Simulation summary

r²SCAN+rVV10//rev-vdW-DF2 predicts that formation of cyclo[C(CH2CH3)CH2CH2CHCHCH]* and H* from cyclo[C(CH2CH3)CH2CH2CH2CHCH]* on the Ru(0001) facet (remark: not checked against measurements) has a reaction energy relative to isolated adsorbed species, without coadsorbate interactions of -0.33 eV.
r²SCAN+rVV10 predicts that the reaction C5H9O* → C4H9* + CO* at a full inhibitor layer of pivalic acid (bound by tBuCOOH → C5H9O* + O* + ½ H2; 2.6 per nm²) on clean Mo(110) (cell footprint 1.54 nm²) (remark: this method missed its lab check on layers' densities and losses; the products may lie far above their lowest places) has a reaction energy excluding product desorption of 1.73 eV.
r²SCAN+rVV10//rev-vdW-DF2 predicts that dissociation of adsorbed Ir(cyclo[CH2CHCHCHCHCH]) into Ir* and cyclo[CH2CHCHCHCHCH]* on Ir(111) (remark: this method puts whole depositions too far uphill) has a reaction energy relative to isolated adsorbed species, without coadsorbate interactions of 0.00 eV.
optB88-vdW//rev-vdW-DF2 predicts that the reaction CH2CHC* → CHCHC* + H* on N-terminated ε-TaN(10-11) (remark: not checked against measurements) has a reaction energy relative to isolated adsorbed species, without coadsorbate interactions of -0.18 eV.
RPBE//rev-vdW-DF2 predicts that the reaction TiBr2* + H* → TiBr* + HBr* on Si-terminated C49-TiSi2(021) (axes a < c < b) (remark: this method puts whole depositions too far uphill) has a reaction energy relative to isolated adsorbed species, without coadsorbate interactions of 1.07 eV.
optB88-vdW//r²SCAN+rVV10 gives the reaction MeSH → SMe* + H* (by S-H scission, on the surface's metal atoms; MeSH = methanethiol) on pristine TiN(100) (cell footprint 1.16 nm²) (remark: not checked against measurements) an adsorbed-product state energy with respect to the isolated reactants of -1.06 eV.
RPBE//rev-vdW-DF2 predicts that dissociation of adsorbed O2 into 2 O adatoms on the Si-terminated NbSi2(10-12) surface (remark: not checked against measurements; the surface itself rearranges) has a reaction energy relative to isolated adsorbed species, without coadsorbate interactions of -4.72 eV.
rev-vdW-DF2 gives surface decomposition of CH3O* to HCHO* + H* on the Si termination of CoSi2(111) (remark: not checked against measurements) a reaction energy relative to isolated adsorbed species, without coadsorbate interactions of 0.45 eV.
rev-vdW-DF2 predicts that (CH3)3CNH(ads) → (CH3)3CN(ads) + H(ads) on tetragonal MoSi2(110) (Mo/Si termination) (remark: not checked against measurements) has a reaction energy relative to isolated adsorbed species, without coadsorbate interactions of -0.64 eV.
rev-vdW-DF2 predicts that the reaction CH3CH(CH)NC(CH3)NCH(CH)CH3* + O* → CH3CH(C)NC(CH3)NCH(CH)CH3* + OH* on Co(0001) (remark: not checked against measurements) has a reaction energy relative to isolated adsorbed species, without coadsorbate interactions of 0.22 eV.
rev-vdW-DF2 gives the dissociation of adsorbed HCHO into adsorbed CH2 and O on Ni(111) (remark: not checked against measurements) a reaction energy relative to isolated adsorbed species, without coadsorbate interactions of -0.54 eV.
optB88-vdW//r²SCAN+rVV10 gives the reaction O-H* + Ru(acac)3 → O-Ru(acac)2* + Hacac (Ru(acac)3 = tris(acetylacetonato)ruthenium) on amorphous MoO3 with an OH density of 4.1 nm⁻², as a model of native Mo oxide (cell footprint 1.46 nm²) (remark: not checked against measurements; one patch of a glass that a learned potential made) an overall reaction energy, separated reactants to separated products of -1.23 eV.
r²SCAN on r²SCAN+rVV10 geometries predicts that the reaction Si-O + HBr → Si-Br + H-O of one molecule with one Si-O bond in porous carbon-doped oxide (SiCOH) with a methyl-to-silicon ratio of 2:3 (Si27C18O45H54 supercell) (for one 1.64 Å Si–O bond selected for low transition-state energy, attacked Si coordinated by 3 O and 1 C, leaving O by 2 Si, Si–O–Si angle 133°) (remark: the same calculation in r2SCAN+rVV10 missed its lab check on reaction energies; the glass is a bond-switching model) has an energy of reaction from the separated gas molecule and glass, negative when energetically favored of 0.32 eV.
rev-vdW-DF2//r²SCAN+rVV10 predicts that the reaction Ti(NMe2)4 → Ti(NMe2)3* + NMe2* (Ti(NMe2)4 = tetrakis(dimethylamido)titanium) on amorphous HfO2 film surface with an areal OH density of 6.7/nm² (cell footprint 1.19 nm²) (remark: not checked against measurements; one patch of a glass that a learned potential made) has an adsorbed-product state energy with respect to the isolated reactants of -0.29 eV.
HSE06-D3(BJ)//r²SCAN+rVV10 predicts that the reaction Cl* + H* → HCl(g) (recombinative desorption) at the two atoms of one dimer (Ge-Cl and Sn-H) on otherwise H-covered Ge(001) with a (2×1) reconstruction (cell cross-section 2.56 nm² parallel to the surface) (remark: not checked against measurements) has a reaction energy to the separated products of 1.71 eV, a ΔE_rxn (adsorbed products, before desorption) of 1.39 eV and a desorption energy E_des (gaseous product) of 0.32 eV.
optB88-vdW//rev-vdW-DF2 predicts that the elementary step Al(CH3)2Cl* + RhCl(CO)2* → Al(CH3)2Cl2* + Rh(CO)2* on Al/Rh-terminated RhAl(110) (remark: this method puts whole depositions too far uphill) has a reaction energy relative to isolated adsorbed species, without coadsorbate interactions of -0.44 eV.
ωB97M-V//r²SCAN+rVV10 gives the reaction O-H* + (O)2Zr(C5H5)(NMe2)* → (O)3Zr(C5H5)* + HNMe2 (later ligand exchange; following O-H* + ZrCp(NMe2)3 → O-Zr(C5H5)(NMe2)2* + HNMe2 and then O-H* + O-Zr(C5H5)(NMe2)2* → (O)2Zr(C5H5)(NMe2)* + HNMe2; the grafted Zr is bonded to three O of the surface) on hydroxylated m-ZrO2(-111) with 4.5 bridging OH groups per nm² (cell cross-section 1.33 nm² parallel to the surface) (remark: not checked against measurements) a reaction energy to the separated products of 1.62 eV, a ΔE_rxn (adsorbed products, before desorption) of 0.46 eV and a desorption energy E_des (gaseous product) of 1.16 eV.
rev-vdW-DF2//r²SCAN+rVV10 predicts that the etch step F2(g) → 2 F (together on 1 S) (F2 breaking its F-F bond) on monolayer MoS2 (simulation cell with a 1.40 nm² cross-section parallel to the surface) (remark: not checked against measurements) has a reaction energy relative to the separated reactants of -1.80 eV.
RPBE//rev-vdW-DF2 gives the reaction Ru(C6H6)(chd)* → Ru(chd)* + C6H6* on Ru/Si-terminated CsCl-type RuSi(110) (chd: 1,3-cyclohexadiene) (remark: this method puts whole depositions too far uphill) a reaction energy relative to isolated adsorbed species, without coadsorbate interactions of -0.73 eV.
PBE0-D3(BJ) on r²SCAN+rVV10 geometries gives the reaction Sc-O + H2O → Sc-OH + H-O of one molecule with one Sc-O bond in amorphous Sc2O3 network (lowest obtained in a survey of bonds of the same type) (remark: the same calculation in r2SCAN+rVV10 missed its lab check on reaction energies; a learned potential made the glass; the search is unsure in glasses with a metal; the attacked bond doesn't fully break) an energy of reaction from the separated gas molecule and glass, negative when energetically favored of -0.93 eV.
optB88-vdW//rev-vdW-DF2 predicts that the elementary step AlH3Br* + ScBr2* → AlH2Br* + ScHBr2* on Al/Sc-terminated Al3Sc(111) (remark: this method puts whole depositions too far uphill) has a reaction energy relative to isolated adsorbed species, without coadsorbate interactions of -0.33 eV.
r²SCAN on r²SCAN+rVV10 geometries predicts that the reaction Si-N + HCl → Si-Cl + H-N of one molecule with one Si-N bond in amorphous Si3N4 network (one representative bond, d(Si–N) = 1.68 Å, forming ∠Si–N–Si = 126° and 137°, attacked Si bound to 4 N, leaving N to 3 Si) (remark: the same calculation in r2SCAN+rVV10 missed its lab check on reaction energies; a learned potential made the glass; other bonds change too; the molecule splits at another bond first; the attacked bond doesn't fully break) has an energy of reaction from the separated gas molecule and glass, negative when energetically favored of 3.92 eV.
RPBE//rev-vdW-DF2 gives the reaction CoCl* + H* → Co* + HCl* on Al/Co-terminated CoAl(110) (remark: this method puts whole depositions too far uphill; the program warned about an electronic state; may include the slab's own magnetism) a reaction energy relative to isolated adsorbed species, without coadsorbate interactions of 1.89 eV.
optB88-vdW//r²SCAN+rVV10 gives the reaction Mo(CO)6 → Mo(CO)5* + CO* at a full inhibitor layer of thiophene (bound by thiophene → C4H4S*; 2.7 per nm²) on clean W(110) (cell footprint 1.48 nm²) (remark: not checked against measurements; other bonds change too) an adsorbed-product state energy with respect to the isolated reactants of -2.82 eV.
rev-vdW-DF2 gives the reaction Al(hfac)(CH3)2* → Al(CH3)2* + hfac* on Rh(111) (hfac: hexafluoroacetylacetonate) (remark: this method puts whole depositions too far uphill; a bond is so stretched that an adsorbate may be little more than its pieces) a reaction energy relative to isolated adsorbed species, without coadsorbate interactions of 0.95 eV.
r²SCAN+rVV10 predicts that the reaction Si-CH3 + H2 → Si-H + CH4 of one molecule with one Si-CH3 bond in Si22C22O33H66 model of organosilicate glass (SiCOH) with a methyl-to-silicon ratio of 1 (on average for 3 bonds taken as representative) (remark: this method missed its lab check on reaction energies; the glass is a bond-switching model) has an E(reacted glass) + E(gas-phase by-product) − E(pristine glass) − E(gas-phase reactant) of -0.03 eV.
r²SCAN+rVV10//rev-vdW-DF2 predicts that surface decomposition of SiCl2I* to SiClI* + Cl* on the Si termination of TaSi2(10-12) (remark: not checked against measurements) has a reaction energy relative to isolated adsorbed species, without coadsorbate interactions of -0.25 eV.
r²SCAN+rVV10//rev-vdW-DF2 gives surface decomposition of PF3* to PF2* + F* on the Al termination of RuAl(100) (remark: not checked against measurements; an adsorbate has partly split) a reaction energy relative to isolated adsorbed species, without coadsorbate interactions of -0.51 eV.
optB88-vdW//rev-vdW-DF2 gives the reaction CN* → C* + N* on Si-terminated tetragonal WSi2(112) (remark: not checked against measurements; the surface itself rearranges) a reaction energy relative to isolated adsorbed species, without coadsorbate interactions of -0.25 eV.
r²SCAN+rVV10 gives the etch step (*Si)2(*SiH)GeF + HF(g) + H2O(g) → (*Si)(*SiH)GeF2 + *SiH + H2O(g) (HF breaking the Ge-Si back bond, with H2O as the proton's relay) on Si0.5Ge0.5(100)-(2×1) surface, each dimer atom capped by one H (reactant-state bonds at one Ge centre: r(Ge–F) = 1.76 Å, r(Ge–Si) = 2.40/2.41/2.45 Å, cell area = 1.22 nm²) (remark: not checked against measurements; one random arrangement of the alloy; other bonds change too) an overall reaction energy, separated reactants to separated products of -0.15 eV, a reaction energy with products still adsorbed, relative to the separated reactants of -0.53 eV and a desorption energy of the product molecule of 0.38 eV.
RPBE//rev-vdW-DF2 gives the reaction Pt(CH3)(Cp)* → Pt(Cp)* + CH3* on Si-terminated PtSi(011) (axes b < a < c) (remark: this method puts whole depositions too far uphill; the surface itself rearranges) a reaction energy relative to isolated adsorbed species, without coadsorbate interactions of -1.39 eV.
rev-vdW-DF2 predicts that CH3CH2CH2N(CH3)CH3* → CH3CHCH2N(CH3)CH3* + H* on Ni/Si-terminated NiSi(111) (remark: not checked against measurements) has a reaction energy relative to isolated adsorbed species, without coadsorbate interactions of -0.52 eV.